Within PET-OMat-S (machine-learned potential), intermetallic Ta2RuCo [P4/mmm] (remark: not the ground state; without LO-TO splitting) is found to have a highest-frequency Γ mode without LO–TO splitting of 162 cm⁻¹.

Within PET-OMat-S (machine-learned potential), Pt2GeSi [Pmc21] (remark: without LO-TO splitting) is found to have a highest-frequency Γ mode without LO–TO splitting of 369 cm⁻¹.

Within PET-OMAD-S+D3(BJ) (machine-learned potential), Al5P3As2 [R3m] (remark: without LO-TO splitting) is found to have a highest-frequency Γ mode without LO–TO splitting of 467 cm⁻¹.

SnPtSSe3 [C2/m] was studied in rev-vdW-DF2 (remark: without LO-TO splitting), where its highest-frequency Γ mode without LO–TO splitting equals 297 cm⁻¹.